Q: What does DFT-LDA give for yavapaiite-type BaMoP2O8 (remark: doubtful)?
A: The electronic density of states near the Fermi level (within about 0.4 eV) is 0.264 states/eV per atom and the spin polarization near E_F is 90.22 %.

Q: What does DFT (PBEsol) give for Y3Sc2InN6 (space group P2/m) (under uniaxial strain of +0.75% in the [100] direction)?
A: The d_max from Sc to its first coordination shell is 2.378 Å and the mean transverse normal strain is -0.162 %.